| crystal | symmetry | case | method | result |
|---|---|---|---|---|
| NaHTe | P4/nmm | - | LC-ωPBE | calculated band gap 7.7 eV |
| tetragonal CrPd9Ag2 | P4/mmm, No. 123 | ↑↓↑↓ spin stacking of (100) planes | r2SCAN | average volume per atom 15 Å³ per atom |
| orthorhombic CaLaGeSn | Amm2, No. 38 | - | PBEsol | DOS near E_F (about ±0.2 eV) 0.661 states/eV per atom; average v_F 3.102 10⁵ m/s; Hill shear modulus 32.91 GPa; aggregate Young's modulus Y (VRH) 82.67 GPa; isotropic Poisson ratio (VRH) 0.256; speed of sound (longitudinal, polycrystalline) 4.249 km s⁻¹ |
| NbSnPtS6 | P3m1 | +3.38% shear strain between [1-100] and [11-20] | HSE06 | calculated band gap 0.0 eV |